Calculated properties

harmonic transition-state theory on r²SCAN+rVV10//rev-vdW-DF2 predicts that the decomposition PH2* → PH* + H* over Si-terminated IrSi(011), indexed with b < a < c (remark: the same calculation in rev-vdW-DF2 missed its lab check on barriers) has a log10(k_1/s⁻¹), forward step, T = 200 °C of 7.3, a log10(k_1/s⁻¹), forward step, T = 300 °C of 8.4, a log10(k_1/s⁻¹), forward step, T = 400 °C of 9.1 and a log10 of the backward rate constant in site⁻¹ s⁻¹ at 300 °C and unit coverages of 5.8. harmonic transition-state theory on optB88-vdW//rev-vdW-DF2 gives *CH3CH(CH3)OH → *CH3CH(CH2)OH + *H over W(110) (remark: the same calculation in rev-vdW-DF2 missed its lab check on barriers) a log10(k_1/s⁻¹), forward step, T = 200 °C of 5.2, a log10(k_1/s⁻¹), forward step, T = 300 °C of 6.4, a log10(k_1/s⁻¹), forward step, T = 400 °C of 7.2, a log10 of the backward rate constant in site⁻¹ s⁻¹ at 300 °C and unit coverages of 2.3 and a base-10 logarithm of the reactive sticking coefficient at 300 °C of -1.1. harmonic transition-state theory on optB88-vdW//rev-vdW-DF2 gives the reaction Ni(Me-amd)* + O* → Ni(CH3NC(CH3)NCH2)* + OH* on Ni(111) (Me-amd: N,N'-dimethylacetamidinate) (remark: the same calculation in rev-vdW-DF2 missed its lab check on barriers) a log10 of the forward rate constant in s⁻¹ at 200 °C, per site at unit coverages of 0.9, a log10 of the forward rate constant in s⁻¹ at 300 °C, per site at unit coverages of 3.0, a log10 of the forward rate constant in s⁻¹ at 400 °C, per site at unit coverages of 4.5 and a log10 of the backward rate constant in site⁻¹ s⁻¹ at 300 °C and unit coverages of 2.9. harmonic transition-state theory on RPBE//rev-vdW-DF2 gives the reaction CH4* → CH3* + H* on Al/Rh-terminated RhAl(110) a log10(k_1/s⁻¹), forward step, T = 200 °C of 0.3, a log10(k_1/s⁻¹), forward step, T = 300 °C of 2.1, a log10(k_1/s⁻¹), forward step, T = 400 °C of 3.4, a log10 of the backward rate constant in site⁻¹ s⁻¹ at 300 °C and unit coverages of 9.1 and a base-10 logarithm of the reactive sticking coefficient at 300 °C of -11.0. harmonic transition-state theory on rev-vdW-DF2 gives the surface reaction SiHN(C(CH3)(NCH3))(CH3)(ads) → Me-amd(ads) + SiH(ads) on Cu(111) (Me-amd: N,N'-dimethylacetamidinate) (remark: this method missed its lab check on barriers) a log10(k_1/s⁻¹), forward step, T = 200 °C of 8.0, a log10(k_1/s⁻¹), forward step, T = 300 °C of 8.8, a log10(k_1/s⁻¹), forward step, T = 400 °C of 9.4 and a log10 of the backward rate constant in site⁻¹ s⁻¹ at 300 °C and unit coverages of 10.9. harmonic transition-state theory on r²SCAN+rVV10//rev-vdW-DF2 predicts that the reaction SiClF2* → SiF2* + Cl* on Si-terminated PtSi(011) (axes b < a < c) (remark: the same calculation in rev-vdW-DF2 missed its lab check on barriers) has a log10(k_1/s⁻¹), forward step, T = 200 °C of 8.1, a log10(k_1/s⁻¹), forward step, T = 300 °C of 8.9, a log10(k_1/s⁻¹), forward step, T = 400 °C of 9.4 and a log10 of the backward rate constant in site⁻¹ s⁻¹ at 300 °C and unit coverages of 6.5. harmonic transition-state theory on r²SCAN+rVV10//rev-vdW-DF2 gives *CH3C(CH)OH → *CH3C(C)OH + *H over Rh(211) (remark: the same calculation in rev-vdW-DF2 missed its lab check on barriers; the slab's lower magnetic state isn't used) a log10(k_1/s⁻¹), forward step, T = 200 °C of 9.2, a log10(k_1/s⁻¹), forward step, T = 300 °C of 9.9, a log10(k_1/s⁻¹), forward step, T = 400 °C of 10.4 and a log10 of the backward rate constant in site⁻¹ s⁻¹ at 300 °C and unit coverages of 4.8. harmonic transition-state theory on RPBE//rev-vdW-DF2 predicts that the ring-opening step cyclo[CCCH(O)CCHCH]* -> CCHCHCCCHO* on the Mo(111) surface has a log10(k_1/s⁻¹), forward step, T = 200 °C of 10.2, a log10(k_1/s⁻¹), forward step, T = 300 °C of 10.7, a log10(k_1/s⁻¹), forward step, T = 400 °C of 11.0 and a log10 k_r (s⁻¹) for the reverse reaction at 300 °C of -0.7.